DFT results

Compound; Case; Functional; Remark; E_ads (negative if bound) [eV]
HCOOH adsorbed on Ru(0001) precovered with 1.3 dmbd per nm²; 1.59 nm² cell, dmbd: 2,3-dimethylbutadiene; optB88-vdW//rev-vdW-DF2; the same calculation in rev-vdW-DF2 missed its lab check on clean surfaces; -0.79
MoCl5 adsorbed on Mo(321) precovered with 10.8 H per nm²; 1.11 nm² cell; RPBE//rev-vdW-DF2; "the same calculation in rev-vdW-DF2 missed its lab check on clean surfaces; it may split as it lands"; -2.93